Formula & Symmetry & Theory & Result \\
\hline
LaTeCl (2 1 1) surface & P4/nmm, no. 129 & r2SCAN+rVV10 & valence band maximum below the vacuum level 4.97 eV \\
cotunnite-type BaBrCl & - & a model fitted to full electron-phonon transport (PBEsol, on bands fitted to HSE06's) & optimal orientation-averaged n-type S²σ from a model fitted to full e-ph matrix elements 1.6 μW/(cm K²) \\